With HSE, we obtain for a pair made of Li substituting for Al and Mg substituting for Al in aluminium nitride (remark: another spin is within 0.1 eV) a magnetic moment (q = +1) of 2 Bohr magnetons and a magnetic moment (q = 0) of 3 Bohr magnetons.
With r2SCAN with HSE06 band edges, we obtain for Tm substituting for Al in theta-aluminum(III) oxide (most favourable growth environment for this defect, position 4i, (x, y, z) = (0.34, 0, 0.18)) a formation energy with the Fermi level at midgap of 1.84 eV.